According to r2SCAN+rVV10 with HSE06 band edges, a V_Hf center in SnHfS₃ [Pnma] (in the growth limit that most favours this defect) (remark: further charges may be stable) has an energy of formation for net charge +2 with the electron chemical potential at the VBM of 3.26 eV, an energy of formation for net charge +1 with the electron chemical potential at the VBM of 3.38 eV, an energy of formation for net charge 0 with the electron chemical potential at the VBM of 3.12 eV, an energy of formation for net charge -1 with the electron chemical potential at the VBM of 3.95 eV, an energy of formation for net charge -2 with the electron chemical potential at the VBM of 4.10 eV and an energy of formation for net charge -3 with the electron chemical potential at the VBM of 5.01 eV.
According to r2SCAN meta-GGA, a neutral V_P center in Cu₄LaGeP₂ [P4/nmm] (under phosphorus-rich conditions) has a formation enthalpy of 1.44 eV.
According to r2SCAN meta-GGA, a (10-11)-oriented surface of Zn₂Pt₂LaBa [P-3m1] (outermost layer half a layer of Ba, subsurface Zn) has a work function Φ of 2.85 eV.
At the HSE06 hybrid DFT level, the (F_O + V_Ge) complex in rutile germanium dioxide [P4₂/mnm] (remark: F_O–v_Ge(+2) can rearrange into a lower defect; the host may rearrange around F_O–v_Ge(+2); a lower state of F_O–v_Ge(+2) may be missing; F_O–v_Ge can rearrange into a lower defect) shows a magnetic moment (q = +2) of 1 μB.
According to r2SCAN with HSE06 band edges, a F_O center in zircon-type scandium arsenate has a transition level (+/-) above E_v of 3.61 eV and a transition level (+/-) below E_c of 2.39 eV.
At the r2SCAN+rVV10 with HSE06 band edges level, a Hᵢ center in CdMg₂Se₃ [Cc] (in the growth limit that most favours this defect) shows a formation energy for E_F in the middle of the band gap of 1.74 eV.
At the r2SCAN meta-GGA level, a neutral V_N center in TaYN₂ [Pnma] (4c site (0.24, 0.25, 0.5), under N-rich conditions) shows a formation enthalpy of 3.45 eV.
At the HSE06 hybrid DFT level, an Oᵢ center in Zr₃Y₄O₁₂ [P-1] shows a donor level (+/0) above E_v of 0.79 eV, a donor level (+/0) below E_c of 5.04 eV, a transition level (0/2-) above E_v of 2.03 eV and a transition level (0/2-) below E_c of 3.79 eV.
According to r2SCAN meta-GGA, the (312) surface of Ta4Rh5Sb5 [I-4] (ending in Rh over Ta4Rh3Sb4, from the bulk band edges) has an ionization potential (IP) of 4.83 eV.
According to r2SCAN meta-GGA, a (010)-oriented surface of bismuth niobate [Cmc2₁] (outermost layer O, subsurface Bi) has an isotropic surface stress f (tensile positive) of -2.9 N/m.
According to r2SCAN with HSE06 band edges, an Inᵢ center in magnesium indium sulfide [Fd-3m] (remark: further charges may be stable) has a triple donor level (3+/2+) above E_v of 1.43 eV, a triple donor level (3+/2+) below E_c of 1.32 eV, a double donor level (2+/+) above E_v of 1.57 eV, a double donor level (2+/+) below E_c of 1.18 eV, a donor level (+/0) above E_v of 2.70 eV and a donor level (+/0) below E_c of 0.05 eV.
At the r2SCAN meta-GGA level, a (110)-oriented surface of gallium(III) sulfide [Imm2] (outermost layer S, subsurface Ga) shows an isotropic surface stress f (tensile positive) of -0.2 N/m.
At the r2SCAN meta-GGA level, a (001)-oriented surface of FeYSi₂ [P2₁/m] (outermost layer Si, subsurface Y) shows a surface formation energy of 1.59 J/m².
At the HSE06 hybrid DFT level, a Cl_O center in Bi₂SrO₆ [P-31m] (remark: further charges may be stable) shows a transition level (+/-) above E_v of 2.75 eV and a transition level (+/-) below E_c of 0.02 eV.
At the r2SCAN meta-GGA level, a (310)-oriented surface of perovskite strontium molybdate(IV) [Pm-3m] (outermost layer half a layer of O, subsurface MoO (out of SrMoO) and 2 O) shows a work function Φ of 3.56 eV.
At the r2SCAN meta-GGA level, a (100)-oriented surface of strontium magnesium fluoride [Cmcm] (outermost layer SrMgF₄, subsurface SrMgF₄) shows an energy of occupied surface states above the valence band maximum of 0.41 eV, a surface LUMO depth below the bulk conduction band minimum of 0.51 eV and an isotropic surface stress f (tensile positive) of 0.8 N/m.